Computed values

Compound & System & Functional & Remark & Result \\
\hline
amorphous Al2O3 with 7.2 OH per nm² & reaction GaCl3 → GaCl2* + Cl*, 1.11 nm² cell & r2SCAN+rVV10 & not checked against measurements; one patch of a glass that a learned potential made; other bonds change too; the slab has a lower form & reaction energy from the separated reactants to the adsorbed products -1.90 eV \\
Ru (0001), bare & reaction C2H3O2* → CH3* + CO2 at a full inhibitor layer of acetic acid (bound by AcOH → C2H3O2* + ½ H2; 7.6 per nm²), simulation cell cross-section 1.57 nm² & rev-vdW-DF2//r2SCAN+rVV10 & r2SCAN+rVV10 missed its lab check on layers' densities and losses; other bonds change too; the gaseous product is hardly bound there & ΔE_rxn (adsorbed products) 2.92 eV \\
otherwise H-terminated 1 ML Si on Ge(001)-(2×1) & reaction Cl* + H* → HCl(g) (recombinative desorption; both atoms leave one Si atom) with both atoms from the first of two neighbouring top atoms that aren't dimerised (SiH-Cl and SiH-H), periodic surface cell, 2.56 nm² & r2SCAN+rVV10 & not checked against measurements & energy change of reaction, final state = separated products 2.54 eV; energy change of reaction up to the adsorbed products 2.28 eV; desorption energy of the gaseous product 0.27 eV \\
SiHCl2(ads) → SiHCl(ads) + Cl(ads) on hexagonal MoSi2(10-11) (Si termination) & - & RPBE//rev-vdW-DF2 & not checked against measurements & surface reaction energy ΔE, each adsorbate in its own cell -0.58 eV \\
4H-polytype SiC(000-1) otherwise covered by H & reaction SiH2(g) → SiH2* (addition to dangling bonds; one Si atom bonds to the bare site) at a bare C atom, with an H-terminated C neighbour, 0.98 nm² supercell & ωB97M-V//r2SCAN+rVV10 with a CCSD(T) cluster correction & not checked against measurements; a structure isn't fully relaxed & E_rxn (product vs. separated reactants) -3.39 eV \\
Nb(110) with 3.3 Cl/nm² on the terrace & etch step *NbCl4 + *Cl → NbCl5(g) (the Nb is an adatom, and takes Cl from the terrace), 1.23 nm^2 surface supercell & RPBE//r2SCAN+rVV10 & not checked against measurements & ΔE_rxn including desorption of the products 3.97 eV \\
Ta(NH2)I4(ads) → Ta(NH2)I3(ads) + I(ads) on ε-TaN(10-11) (N termination) & - & rev-vdW-DF2 & this method puts whole depositions too far uphill & surface reaction energy ΔE, each adsorbate in its own cell -1.27 eV \\
amorphous HfO2 surface bearing 6.7 OH groups per nm² & reaction tBuCOOH → O2CtBu* + H* (by O-H scission; tBuCOOH = pivalic acid), simulation cell cross-section 1.19 nm² & rev-vdW-DF2//r2SCAN+rVV10 & not checked against measurements; one patch of a glass that a learned potential made; other bonds change too & reaction energy from the separated reactants to the adsorbed products -1.49 eV \\
TiN(111), with a full layer of O in the places of the next N, and H on one O in three & reaction O-H* + HfCpCl3 → O-Hf(C5H5)Cl2* + HCl (HfCpCl3 = trichloro(cyclopentadienyl)hafnium), 0.93 nm² cell & RPBE//r2SCAN+rVV10 & not checked against measurements; other bonds change too & reaction energy from the separated reactants to the adsorbed products 0.86 eV; energy of the separated products relative to the separated reactants 0.74 eV; desorption energy of the gaseous by-product -0.12 eV \\
the reaction cyclo[CCHCHCHCH]* → cyclo[CCCHCHCH]* + H* on Al/Ir-terminated IrAl(110) & - & rev-vdW-DF2 & not checked against measurements & surface reaction energy ΔE, each adsorbate in its own cell -0.34 eV \\
Si(100) 2×1 with both atoms of every dimer bearing one Cl & etch step (*Si)2(*SiCl)Si• + F2(g) → (*Si)2(*SiCl)SiF + F(g) (the dangling bond taking F from F2), 1.18 nm^2 surface supercell & r2SCAN+rVV10 & not checked against measurements; other bonds change too & net reaction energy including product desorption, relative to the separated reactants -4.09 eV \\
elementary step AlHCl2* + * → AlCl2* + H* on Mo(110) & - & RPBE//rev-vdW-DF2 & this method puts whole depositions too far uphill & surface reaction energy ΔE, each adsorbate in its own cell -0.15 eV \\